DFT results

When ordered Ga0.5Al1.5O3 (P-1) is calculated with Meep, on r²SCAN with the gap of HSE06, the polarization extinction ratio (PER) of the wire grid at 193 nm is 1.9 dB and the transmission of the wire grid at 193 nm is 86 %.
When Pt6YLu (Fm-3m) is calculated with Meep, on r²SCAN, the polarization extinction ratio (PER) of the wire grid at 193 nm is 16.1 dB and the transmission of the wire grid at 193 nm is 29 %.